| Compound | Symmetry | Case | Theory | Remark | Result |
|---|---|---|---|---|---|
| solid Fe(C8H12ISi)2 (C8H12ISi has SMILES C[Si](C)(C)[c-]1ccc(I)c1) | - | molecular crystal, space group P21/c, Z = 4 in the primitive cell | PBE0-D4//rev-vdW-DF2 | the same calculation in rev-vdW-DF2 missed its lab check on differences between like compounds | E_sub (no ZPE or thermal corrections) 117.8 kJ mol⁻¹; Δ_subH at 298 K (approximated by static Δ_subE − 2RT) 112.8 kJ mol⁻¹; D4 dispersion contribution to the static sublimation energy 134.1 kJ mol⁻¹ |
| NiSi₂ | Fm3̄m, No. 225 | Sc atom occupying a Ni lattice site | optB86b-vdW on r2SCAN geometries | not checked against measurements | solution energy of Sc relative to bulk Sc and bulk Ni 2.79 eV |
| peroxyacetic acid/HF oxidation of the Ge-Ge bond in Ge(GeH₃)₂(OH)-GeH₃, a cluster model of germanium, in water | - | 3 extra explicit H2O, preassociated etchant at 1 mol/L, multistep oxidation | LC-ωPBE-D3(BJ)/SMD//B3LYP-D4 | this method missed its lab check; ωB97M-V's barriers for Ge and SiGe are far above those from measured etch rates | ΔG‡ at 25 °C (maximum rise in G from the reactants or any prior minimum) 123.0 kJ mol⁻¹; log10 of the pseudo-first-order Eyring rate constant per bond in s⁻¹ at 25 °C and 1 mol/L preassociated etchant -8.8 |
| iron–oxygen vacancy pair (Fe on the Ti site) located at the 180° (100) domain boundary in tetragonal BaTiO₃ | - | a, b clamped (SrTiO₃), charge +1, sites (0.5, 0.5, 0.5) and (0, 0.5, 0.5) of the non-polar high-symmetry parent cell, one defect per 65 Å² of wall area | PBEsol on r2SCAN+rVV10 geometries | not checked against measurements; uncorrected for its images' field, which can attract the wall | E_bind (defect–wall, positive when attractive) 0.040 eV; energy difference between the two domains (absolute value) 0.001 eV |